## gaseous OsCl3, name: osmium trichloride
B2GP-PLYP-D3(BJ)//ωB97X-D3(BJ) results
remark: not checked against measurements; includes a large, rough spin-orbit shift
vertical detachment energy (VDE) of the anion: 3.04 eV

## gas-phase dissociative electron attachment e⁻ + C5Me5H → C5Me5 + H⁻, parent molecule: pentamethylcyclopentadiene
ωB97M-V//ωB97X-D3(BJ) results
remark: not checked against measurements
0 K thermochemical threshold energy: 2.52 eV

## AlN (aluminium nitride), germanium on the aluminum site, in its lowest form at each charge
r²SCAN results
remark: not checked against measurements
lowest eigenvalue of the elastic dipole tensor in charge state +1, with the Fermi level at the VBM (positive for lattice expansion): -2.8 eV
intermediate principal double-force moment of the defect (elastic dipole, positive = expansive), charge +1, Fermi level at the top of the valence band: -2.8 eV
largest eigenvalue of the defect force-dipole tensor at charge +1, with the Fermi level at the valence band edge (positive when the defect expands the lattice): 7.5 eV

## solid Zn(C8H14NO2)2 (C8H14NO2 has SMILES CCCN=C(C)C=C([O-])OC), molecular crystal, space group P-1, 2 formula units per primitive cell
PBE0-D4//rev-vdW-DF2 results
remark: the same calculation in rev-vdW-DF2 missed its lab check on differences between like compounds; melting and decomposition are ignored; this method overstates metal-organics' vapor pressures, on average over tenfold
base-10 logarithm of the vapor pressure in Pa at 25 °C: -2.0
base-10 logarithm of the vapor pressure in Pa at 125 °C: 3.3
base-10 logarithm of the vapor pressure in Pa at 175 °C: 5.1
base-10 logarithm of the vapor pressure in Pa at 225 °C: 6.5
sublimation temperature at 1 Torr vapor pressure: 370 K

## initially bare W(110), then modified (added Cl: 4.7 per nm²), recoil ejection of WCl from the surface, kick along the outward normal to the group WCl as a whole with ligands that it shared with its neighbours, which has 10 W-W, 1 W-Cl and 2 Cl-W bonds to the surface and whose W lies 1.83 Å below the highest atom, 0.85 nm² cell at 0 K, one trajectory after a recoil of 13.84 eV
r2SCAN molecular dynamics results
peak restoring force on the WCl group: 5.64 eV/Å
increase in WCl height at maximum force F_max: 0.800 Å
polar emission angle of WCl on clearing the surface: 27 degrees
parallel kinetic energy E∥ of WCl on clearing the surface: 0.21 eV
rovibrational kinetic energy of WCl as it clears the surface: 0.75 eV
E_kin of the slab at the instant the ejected WCl clears the surface: 1.25 eV

## the aqueous cleavage of the Hf-O bond of Hf(OH)3-OHf(OH)3 (a cluster model of HfO2) by HF2⁻, 3 further explicit waters, etchant at 1 mol/L, a path on which the metal first binds the new group
ωB97M-V/SMD//B3LYP-D4 results
remark: this method missed its lab check; the metal has fewer neighbors than in many solids, so may react far more easily than its film; the metal may hold too few waters; ωB97M-V's barriers on metals are below measured ones; forms with a further bridge, which can be much lower, were left out
maximum Gibbs energy rise from the reactants or any minimum to a later transition state at 25 °C: 48.3 kJ mol⁻¹
log10 of the pseudo-first-order Eyring rate constant per bond in s⁻¹ at 25 °C and 1 mol/L etchant: 4.3

## polar orthorhombic (Pca21) HfO2 with Al on 6.25% of the cation sites, Sc on 6.25% of the cation sites and compensating vacancies on 3.12% of the O sites, stress-free, one quasi-random Hf28Al2Sc2O62 cell, lowest unconstrained path found for polarization reversal in 32 formula units
HSE06 on r2SCAN+rVV10 geometries results
remark: not checked against measurements
transition-state energy for polarization switching, relative to the initial polar state: 11.2 meV per formula unit

## gaseous Sn(OH)4, name: tetrahydroxotin
binary-encounter-Bethe (BEB) theory on Hartree-Fock orbitals with an ωB97M-V threshold results
remark: not checked against measurements
100 eV total electron ionisation (EI) cross-section: 9.72 Å²
200 eV total electron ionisation (EI) cross-section: 8.33 Å²
500 eV total electron ionisation (EI) cross-section: 5.19 Å²
1000 eV total electron ionisation (EI) cross-section: 3.22 Å²

## gas-phase reaction AsH2(tBu) + H2O → AsH(tBu)(OH) + H2
ωB97M-V//PBE0-D3(BJ) results
remark: not checked against measurements; the barrier from the reactants' complex may be much higher
apparent enthalpy barrier of the single step at 298 K, relative to infinitely separated reactants: 225.9 kJ mol⁻¹
one-step free-energy barrier at T = 298 K and p = 1 bar, measured from the isolated reactants: 271 kJ mol⁻¹
one-step free-energy barrier at T = 500 K and p = 1 bar, measured from the isolated reactants: 303 kJ mol⁻¹
one-step free-energy barrier at T = 700 K and p = 1 bar, measured from the isolated reactants: 334 kJ mol⁻¹

## the gas-phase dissociative ionization e⁻ + YCl3 → YCl2 + Cl⁺ + 2 e⁻
B2GP-PLYP-D3(BJ)//ωB97X-D3(BJ) results
remark: not checked against measurements
0 K thermochemical threshold energy: 18.12 eV

## monoclinic HfO2 (P21/c), Ti on Hf's site, charge +1, spin 1/2, about C1 symmetry, nucleus: Ti with 7 O at 1.88 to 2.24 Å, part of the defect, 2.07 Å from the atom with the most spin
PBEsol on HSE06 geometries results
atomic spin population (Voronoi partitioning): -0.026 electrons

## tetragonal rutile tin(IV) oxide, tungsten at an interstitial site
DD-RSH-CAM results
remark: a lower state may be missing; spin-orbit coupling matters here, and is left out; less sure for a partly filled d or f shell; the host's gap may be too wide; this method missed its lab check
transition level ε(4+/3+) measured from the VBM: 3.06 eV
transition level ε(4+/3+) measured down from the CBM: 1.09 eV

## gaseous BaH, name: barium monohydride
ωB97X-D3(BJ) results
ZPE correction: 0.073 eV
harmonic frequency ωe: 1175 cm⁻¹

## tetragonal TiAl (titanium monoaluminide) (P4/mmm, tetragonal), diffusion of interstitial oxygen, in the fastest direction, nearly isotropic
r2SCAN + harmonic transition-state theory results
remark: not checked against measurements; run without spin, though r2SCAN would give the crystal moments; a lower path may have been missed; reaching this path from the most stable site may cost more
base-10 logarithm of the diffusivity D (m²/s) at 100 °C: -23.9
base-10 logarithm of the diffusivity D (m²/s) at 400 °C: -15.9
base-10 logarithm of the diffusivity D (m²/s) at 800 °C: -12.1
Arrhenius activation energy Ea of diffusion at 400 °C: 1.35 eV
log₁₀[D₀/(m² s⁻¹)] at 400 °C: -5.8

## gas-phase reaction CH3CH2SH + Si(NH2)(OSiH3)3 → NH3 + Si(OSiH3)3(SCH2CH3), second reactant: a molecular model of an amino group on oxide; surface modeled: silicon oxynitride
ωB97X-D3(BJ) results
entropy of reaction at 298 K and 1 bar: -45.0 J/(mol K)
change in zero-point energy on reaction: 4.8 kJ mol⁻¹

## chlorine substituting for oxygen in amorphous indium gallium oxide with In:Ga = 1:5, at an O site originally bonded to Ga at 1.83 Å, Ga at 1.95 Å, Ga at 1.95 Å
HSE results
remark: a learned potential made the glass; not checked against measurements; one site in one model
transition level ε(+/−) measured down from the CBM: -0.50 eV